Formula  Space group  Method  Computed electronic band gap [eV]
RhAl3S6  R-3, no. 148  HSE06  2.0